First-principles data

an adjacent in-plane (C_Se)2 pair in free-standing monolayer 2H-WSe₂ was studied in r2SCAN+rVV10 (remark: not checked against measurements), where its binding energy (positive if bound) for neutral pair from neutral constituents equals 0.03 eV.